Simulation summary

rhombohedral ordered Hf0.5Zr0.5C in R-3m, Ge-for-C substitution, 1 in 32 / r2SCAN meta-GGA / cell length a 3.324 Å / c lattice constant 16.29 Å / mean distance between the dopant and its 6 nearest neighbours 2.500 Å / per-atom volume change ΔV/V0 1.682 %
orthorhombic ordered WGe0.75Si1.25 in Amm2 / r2SCAN meta-GGA / cell length a 3.253 Å / cell length b 6.512 Å / c lattice constant 15.89 Å